Calculated properties

Formula, Symmetry, Case, Theory, Calculated band gap [eV]
BaPdAg2 (10-10), #166, 8.0 Å slab, HSE06, 0.00